DFT results

When Zr3AlC (space group Cmcm) is calculated with r2SCAN meta-GGA, the ΔEf is -0.68 eV/atom.
When YCuZn12 (space group Fm-3c) is calculated with DFT-LDA, the G is 60 GPa and the Young's modulus is 153 GPa.
We ran phonons at Γ and the response to a field (r2SCAN) on Ba₂SiSb₂As₂ (space group Fdd2) (temperature: 300, bands: hse06, carriers: electrons, doping: 19) and found that its εs (AMSET input) is 20.8 and its effective phonon energy for polar optical scattering is 12 meV.
When Ga₄Te₃Se₃ (space group P1) is calculated with HSE06 hybrid DFT, the computed Eg (direct) is 2.00 eV.